crystal	symmetry	case	method	result	experimental value
Ca6Se8Zr	Fm-3m	-	r2SCAN	lowest ω_opt(Γ) (< 0 if imaginary) 78.54 1/cm	-
IrPtTaZn	I-4m2	-	r2SCAN	lowest ω_opt(Γ) (< 0 if imaginary) 119.0 1/cm	-
AgCuHgSnTe4	I-4	-	LDA	lowest ω_opt(Γ) (< 0 if imaginary) 31.14 1/cm	-
ClK2O6Sc	Fm-3m	-	MACE-MPA-0 (machine-learned potential)	lowest ω_opt(Γ) (< 0 if imaginary) -340.4 1/cm	-
wurtzite InSb	-	(0001) plane strained biaxially by -4.5%	r2SCAN	lowest ω_opt(Γ) (< 0 if imaginary) 28.98 1/cm; direction-averaged lattice contribution to the thermal conductivity at 300 K 11.23 W/(m K); κL perpendicular to c at 300 K 10.39 W/(m K); c-axis phonon thermal conductivity κph at T = 300 K 12.91 W/(m K); directionally averaged lattice thermal conductivity at 300 K without isotope scattering 11.28 W/(m K)	unstrained InSb (F-43m): thermal conductivity 0.18 W/(cm K) (300 K), thermal conductivity 16 W/(m K) (300 K, lattice part); unstrained InSb (sphalerite, F-43m): thermal conductivity 16 W/(m K) (300 K)
ordered W0.75Mo0.25S0.75Se1.25	P3m1	-	PET-MAD-S 1.6+D3(BJ) (machine-learned potential)	lowest ω_opt(Γ) (< 0 if imaginary) 12.91 1/cm	-
AgBiSr	I41md	pressure: 2 GPa	PBEsol	lowest ω_opt(Γ) (< 0 if imaginary) 21.35 1/cm	-
GaAlS2Se	Cm	+1% biaxial strain in the (100) plane, other dimensions held	rVV10	lowest ω_opt(Γ) (< 0 if imaginary) 87.59 1/cm	-